First-principles data

[r2SCAN+rVV10 with HSE06 band edges] RbLuSe2 (10-14) [R-3m] covered by Si2N2O (100) [Cmc21]: valence offset (film less substrate) = -3.38 eV, conduction offset (film less substrate) = 0.619 eV
[r2SCAN+rVV10 with HSE06 band edges] CeO2 (111) [Fm-3m] covered by La2O3 (0001) [P-3m1]: valence offset (film less substrate) = -0.245 eV, conduction offset (film less substrate) = 1.55 eV
[r2SCAN+rVV10 with HSE06 band edges] WS2 (0001) [P63/mmc] covered by Y2MoO6 (010) [C2/c]: valence offset (film less substrate) = -2.25 eV, conduction offset (film less substrate) = -0.419 eV
[r2SCAN+rVV10 with HSE06 band edges] Zr3GeO8 (001) [I-42m] covered by BaTe (100) [Fm-3m]: valence offset (film less substrate) = 3.26 eV, conduction offset (film less substrate) = -0.413 eV
[r2SCAN+rVV10 with HSE06 band edges] CuI (100) [F-43m] covered by Ga2O3 (100) [C2/m]: valence offset (film less substrate) = -3.29 eV, conduction offset (film less substrate) = -1.68 eV [observed: the interface of CuI with Ga2O3 (β): valence band offset 0.25 eV (in size, 298 K, CuI film by iodination of sputtered Cu, XPS core-level); the interface of Ga2O3 with CuI: conduction band offset 1.25 eV (in size, XPS Kraut method)]
[r2SCAN+rVV10 with HSE06 band edges] P63mc BeO(10-10) on R-3m LaCuO2(11-20), fit 2: valence offset (film less substrate) = -2.13 eV, conduction offset (film less substrate) = 3.65 eV
[r2SCAN+rVV10 with HSE06 band edges] Rb2CaH4 (001) [I4/mmm] covered by RbCl (100) [Fm-3m]: valence offset (film less substrate) = -1.63 eV, conduction offset (film less substrate) = 0.239 eV
[r2SCAN+rVV10 with HSE06 band edges] PbS (100) [Fm-3m] covered by PbTe (100) [Fm-3m]: valence offset (film less substrate) = -0.192 eV, conduction offset (film less substrate) = -0.251 eV [observed: the interface of PbS with PbTe: valence band offset 0.32 eV (PbS's edge is the higher, film, superlattice, derived from fitted carrier densities, magnetic-field-dependent Hall effect)]
[r2SCAN+rVV10 with HSE06 band edges] Fm-3m BaO(100) on Pnnm FeAs2(101): valence offset (film less substrate) = -0.666 eV, conduction offset (film less substrate) = 1.24 eV
[r2SCAN+rVV10 with HSE06 band edges] HfO2 (001) [P42/nmc] covered by NaF (100) [Fm-3m]: valence offset (film less substrate) = -1.48 eV, conduction offset (film less substrate) = 1.05 eV
[r2SCAN+rVV10 with HSE06 band edges] La2TiO5 (001) [Pnma] covered by ThO2 (110) [Fm-3m]: valence offset (film less substrate) = 0.160 eV, conduction offset (film less substrate) = 1.10 eV
[r2SCAN+rVV10 with HSE06 band edges] SrTiO3 (100) [Pm-3m] covered by Ba2ZrO4 (001) [I4/mmm]: valence offset (film less substrate) = -0.119 eV, conduction offset (film less substrate) = 1.16 eV
[r2SCAN+rVV10 with HSE06 band edges] CdS (11-20) [P63mc] covered by TbN (100) [Fm-3m] (remark: 4f levels left out): valence offset (film less substrate) = 0.838 eV, conduction offset (film less substrate) = -0.625 eV
[r2SCAN+rVV10 with HSE06 band edges] P63/mmc MoSe2(0001) on R-3m NaN3(01-12): valence offset (film less substrate) = 0.688 eV, conduction offset (film less substrate) = -3.15 eV
[r2SCAN+rVV10 with HSE06 band edges] SrTiO3 (100) [Pm-3m] covered by Si (100) [Fd-3m]: valence offset (film less substrate) = 2.42 eV, conduction offset (film less substrate) = 0.204 eV [observed: the interface of Si with SrTiO3: conduction band offset 0 eV (in size, photoemission); the interface of SrTiO3 with Si: valence band offset 2.1 eV (Si's edge is the higher)]
[r2SCAN+rVV10 with HSE06 band edges] ZnSiN2 (010) [Pna21] covered by CaF2 (110) [Fm-3m]: valence offset (film less substrate) = -3.60 eV, conduction offset (film less substrate) = 1.02 eV